Calculated properties

Crystal; Space group; Case; Functional; Remark; Result
GaNV2; R-3m; -; HSE06; -; "near-Fermi-level density of states (DOS, window half-width ≈ 0.2 eV) 0.640 states/eV per atom; Fermi velocity averaged over the Fermi surface 4.397 10⁵ m/s"
FeGe3La; I4mm; -; optB88-vdW; -; near-Fermi-level density of states (DOS, window half-width ≈ 0.2 eV) 0.510 states/eV per atom
Mg2Y3Sc; P4/mmm; -; PBEsol; -; near-Fermi-level density of states (DOS, window half-width ≈ 0.2 eV) 1.455 states/eV per atom
Cu2In2YZr; P-6m2; -; PBEsol; -; "near-Fermi-level density of states (DOS, window half-width ≈ 0.2 eV) 0.806 states/eV per atom; isotropic shear modulus μ (Hill approximation) 44.49 GPa; VRH Young's modulus 115.0 GPa; C11 162.8 GPa; C12 76.56 GPa; C13 66.90 GPa"
TiCuZnAl; F-43m; -; PBEsol; -; "near-Fermi-level density of states (DOS, window half-width ≈ 0.2 eV) 0.557 states/eV per atom; Fermi velocity averaged over the Fermi surface 3.228 10⁵ m/s; isotropic shear modulus μ (Hill approximation) 50.37 GPa; VRH Young's modulus 133.9 GPa; C11 159.6 GPa; C12 116.5 GPa"
Cd4SnTe5; I4/mmm; -; HSE06; -; near-Fermi-level density of states (DOS, window half-width ≈ 0.2 eV) 0.195 states/eV per atom
rhodium monoboride (RhB); I41md; -; HSE06; -; "near-Fermi-level density of states (DOS, window half-width ≈ 0.2 eV) 0.202 states/eV per atom; Fermi velocity averaged over the Fermi surface 4.651 10⁵ m/s"
TiCu3; P4/mmm; -; LDA; -; "near-Fermi-level density of states (DOS, window half-width ≈ 0.2 eV) 0.611 states/eV per atom; Fermi velocity averaged over the Fermi surface 4.738 10⁵ m/s"
CrSc5; Cmmm; -; LDA; not the ground state; "near-Fermi-level density of states (DOS, window half-width ≈ 0.2 eV) 1.626 states/eV per atom; degree of spin polarisation around EF -16.50 %; largest atomic spin magnetic moment 3.211 μ_B"
In2SY2; R-3m; +2% biaxial strain in the (0001) plane, other dimensions held; r2SCAN; -; "near-Fermi-level density of states (DOS, window half-width ≈ 0.2 eV) 0.600 states/eV per atom; energy relative to the unstrained structure 7.432 meV per atom; mean in-plane stress (negative in compression) 2.135 GPa"
BaGeN2; P4/nmm; -; r²SCAN+rVV10; -; near-Fermi-level density of states (DOS, window half-width ≈ 0.2 eV) 0.234 states/eV per atom
GaIr3; P4/mmm; -; SCAN; -; "near-Fermi-level density of states (DOS, window half-width ≈ 0.2 eV) 0.649 states/eV per atom; Fermi velocity averaged over the Fermi surface 5.097 10⁵ m/s"